| Crystal | Symmetry | Case | Method | Density of states within about 0.4 eV of the Fermi level [states/eV per atom] |
|---|---|---|---|---|
| Rh4CuZnGa2 | No. 123 | neutral rhodium-on-zinc antisite, 32-atom cell | PBEsol | 0.753 |